First-principles data

binary-encounter-Bethe (BEB) theory on Hartree-Fock orbitals with an ωB97M-V threshold run on gaseous FeCpMe(CO)2, name: dicarbonyl(cyclopentadienyl)(methyl)iron (remark: not checked against measurements) finished: peak electron-impact TICS = 21.3 Å², electron impact energy at maximum σ_ion = 88 eV
r²SCAN ΔSCF on HSE06 geometries run on non-crystalline Al2O3 layer over a non-crystalline InGaZn4O7 underlayer, Zn atom (bonded to 3 O at 1.97 to 2.08 Å and 1 Zn at 2.51 Å; 1.7 Å from the defect's centre; 2.2 Å into the amorphous InGaZn4O7 from the interface) at an O vacancy (charge 0; 1.4 Å into the amorphous InGaZn4O7 from the interface) in a stack (remark: atoms' shifts narrowly missed their lab check; one small model of the interface) finished: core-level shift (CLS) of Zn 2p from its mean binding energy inside the pristine (defect-free) amorphous InGaZn4O7 = 0.01 eV
r²SCAN on r²SCAN+rVV10 geometries run on hydroxylated SnO2(110) surface of rutile carrying 4.7 terminal plus 4.7 bridging OH per nm², O atom (in CH3O3S; bonded to S; accepting an H bond from O; one of 2 alike) of the adsorbed product of the step OH* + MeSO3H → O3SMe* + H2O, coverage 0.78 per nm² (remark: the product may have lower forms) finished: ground-state q_Bader(O) = -1.35 e, O Bader charge (core-hole state, incl. hole charge) = -0.75 e, change in adsorbate Bader electron population from the ground state to the core-hole state (overestimates electron transfer) = 0.14, max–min spread in initial-state O 1s chemical shifts among like atoms = 0.21 eV
HSE06 on r²SCAN geometries run on a-InGaZnO (In:Ga:Zn = 2:3:1), In atom (bonded to 5 O; 3.87 Å from the defect) at an O vacancy holding one H (charge -1; as H on metal; the missing O was bonded to 2 In, 1 Ga and 1 Zn; nearest metals In at 2.1 Å, Zn at 2.1 Å, Ga at 2.3 Å, In at 2.9 Å and Ga at 3.4 Å) (remark: such values missed their lab check, which had only other elements; a learned potential made the glass; it may ionize in a larger cell; metals trap two of the electrons, and in HSE06 such forms are almost never as stable as charge +1) finished: ¹¹⁵In nuclear quadrupole coupling constant (C_Q) = 204 MHz